Calculated properties

[PET-MAD-S 1.6 (machine-learned potential)] BaGeF (R-3m, rhombohedral) (remark: without LO-TO splitting): highest optical phonon frequency at Γ = 250 cm^-1
[r2SCAN+D3(BJ)] C9H8INO2S (P-1, triclinic), at a pressure of 3 GPa (remark: without LO-TO splitting): highest optical phonon frequency at Γ = 3176 cm^-1